Task: estimate the HSE06-D3(BJ)//r2SCAN+rVV10 with a ωB97M-V cluster correction result for the reaction NH3 → NH2* + H* (dissociative adsorption) on bare (0001) face of low quartz (SiO₂) terminated by siloxane groups (1.44 nm² supercell) (remark: r2SCAN+rVV10 missed its lab check on barriers; another bond may react more easily; may be largely strain; the saddle may be that of another motion).
Answer: activation barrier (from the adsorbed state) 2.26 eV, transition-state energy (relative to the separated reactants) 2.07 eV, reverse barrier 0.36 eV and overall barrier (largest rise from any state to a later one) 2.26 eV